First-principles data

* rutile titanium(IV) oxide, nickel at the titanium position (Ni$_{Ti}$), charge +2, spin 1, about Cs symmetry, nucleus: Ti with 6 O at 1.81 to 2.20 Å, 2.2 Å from the atom with the most spin: DD-PBE0 on HSE06 geometries (remark: hardly checked against measurements for such a metal; a lower, rearranged state exists; the ground state is unsure) ⁴⁷Ti Fermi contact term a$_{iso}$ 2.51 MHz, A$_{dip}$(⁴⁷Ti) (A∥ = A$_{iso}$ + 2A_dip) -0.06 MHz
* β-trisilicon tetranitride, silicon-titanium pair (Si$_{N}$–Ti$_{Si}$), charge 0, spin 1/2, on the N site with 3 Si at a mean 1.73 Å, about Cs symmetry, nucleus: Ti with 4 N at 2.15 to 2.52 Å and 1 Si at 2.32 Å, part of the defect and with the most spin: DD-PBE0 on HSE06 geometries (remark: transition-metal guests' couplings missed their lab check; much of the isotropic part may be the PAW potential's error; the orbital term is left out, and may be large) ⁴⁷Ti Fermi contact term a$_{iso}$ 41.9 MHz
* HfZrO$_4$ (hafnium zirconate) (Pc, monoclinic), fluorine-titanium pair (F$_{O}$–Ti$_{Hf}$), polar orthorhombic phase, Hf and Zr in alternate (001) planes, charge 0, spin 1/2, on the O site with 2 Hf and 1 Zr at a mean 2.11 Å, about C1 symmetry, nucleus: Ti with 6 O at 2.02 to 2.43 Å and 1 F at 2.15 Å, part of the defect and with the most spin: PBEsol on HSE06 geometries (remark: transition-metal guests' couplings missed their lab check; much of the isotropic part may be the PAW potential's error; the orbital term is left out, and may be large) ⁴⁷Ti Fermi contact term a$_{iso}$ 35.4 MHz
* tetragonal strontium titanium oxide (I4/mcm, tetragonal), rhenium at the titanium position (Re$_{Ti}$), charge +2, spin 1/2, about C1 symmetry, nucleus: Ti with 6 O at 1.89 to 2.01 Å, 3.95 Å from the atom with the most spin: r2SCAN on HSE06 geometries (remark: hardly checked against measurements for such a metal; some of the distortion may be the host's own; in a test radical the isotropic part was over 25% off the all-electron value) ⁴⁷Ti Fermi contact term a$_{iso}$ 1.09 MHz, A$_{dip}$(⁴⁷Ti) (A∥ = A$_{iso}$ + 2A_dip) 0.39 MHz